| Formula | Case | Functional | Remark | Final-state energy with the by-product desorbed, referenced to the isolated reactants [eV] | Energy of reaction with all products still adsorbed, relative to the isolated reactants [eV] | Energy required to desorb the gaseous product [eV] |
|---|---|---|---|---|---|---|
| hydroxylated Al₂O₃(0001) of the α phase, with 15.3 bridging OH groups per nm² | reaction O-H* + Ga(NMe2)3 → O-Ga(NMe2)2* + HNMe2 (first ligand exchange), computational cell spanning 1.37 nm^2 | HSE06-D3(BJ)//r2SCAN+rVV10 | not checked against measurements; other bonds change too | -1.09 | -1.76 | 0.67 |